Within r2SCAN+rVV10, polar orthorhombic (Pca21) ZrO2 with Ca on 3.12% of the cation sites and Nb on 6.25% of the cation sites (stress-free, one quasi-random Zr29Nb2CaO64 cell, uniform polarization reversal with oxygen crossing the cation planes, through Pbcm) (remark: not checked against measurements) is found to have a ferroelectric switching barrier of 125.2 meV per formula unit, an energy difference between the reversed and initial states at fixed dopant positions of -0.4 meV per formula unit and a ferroelectric polarization Ps along c, half of the total reversal 2P_s of 66.3 μC/cm².

Hf0.25Zr0.75O2:Si (Pca2₁, Si on 3.12% of cation sites) (σ = 0, Zr24Hf7SiO64 SQS (one configuration), lowest path found for P reversal of 32 f.u., no constraint on the path) was studied in GGA-PBEsol (remark: not checked against measurements), where its ferroelectric switching barrier equals 12.8 meV per formula unit.

wurtzite AlN containing 4.17 at.% iron relative to total cations (σ = 0, Al46Fe2N48 SQS (one configuration), lowest path found for P reversal of 48 f.u., no constraint on the path) was studied in GGA-PBEsol (remark: not checked against measurements), where its ferroelectric switching barrier equals 90.7 meV per formula unit.

polar orthorhombic (Pca21) HfO2 with Ca on 3.12% of the cation sites and W on 3.12% of the cation sites (stress-free, one quasi-random Hf30CaWO64 cell, uniform polarization reversal with the polar and spacer layers swapping roles) was studied in r2SCAN meta-GGA (remark: not checked against measurements; another path to the same state is lower), where its ferroelectric switching barrier equals 47.6 meV per formula unit.

Within r2SCAN+rVV10, Zn-Zr co-doped wurtzite AlN with 8.33% Zn and 8.33% Zr on the cation sites ((0001) epitaxial film, -1% biaxial strain, alloy modeled by one Al40Zn4Zr4N48 SQS, polarization reversal of 48 formula units along the lowest path found without constraints) (remark: not checked against measurements) is found to have a ferroelectric switching barrier of 87.3 meV per formula unit.

Within r2SCAN+rVV10, polar orthorhombic (Pca21) HfO2 with Sc on 6.25% of the cation sites and compensating vacancies on 1.56% of the O sites ((001) film at -1% biaxial strain, one quasi-random Hf30Sc2O63 cell, uniform polarization reversal with the polar and spacer layers swapping roles) (remark: not checked against measurements) is found to have a ferroelectric switching barrier of 72.3 meV per formula unit, an energy difference between the reversed and initial states at fixed dopant positions of 14.7 meV per formula unit and a ferroelectric polarization Ps along c, half of the total reversal 2P_s of 53.2 μC/cm².

ferroelectric Pca21-phase HfO2 with uncompensated V_O (3.12% of O sites) ((001) film, +2% biaxial strain, Hf32O62 supercell, uniform switching with polar and spacer layers exchanging roles) was studied in DFT-LDA (remark: not checked against measurements), where its ferroelectric switching barrier equals 41.6 meV per formula unit, its energy difference between the reversed and initial states at fixed dopant positions equals 15.8 meV per formula unit and its ferroelectric polarization Ps along c, half of the total reversal 2P_s equals 52.3 μC/cm².

Within r2SCAN meta-GGA, wurtzite GaN with Ca on 16.7% of the cation sites and Zr on 16.7% of the cation sites ((0001) film at 0% biaxial strain, one quasi-random Ga32Ca8Zr8N48 cell, lowest unconstrained path found for polarization reversal in 48 formula units) (remark: not checked against measurements) is found to have a ferroelectric switching barrier of 61.1 meV per formula unit.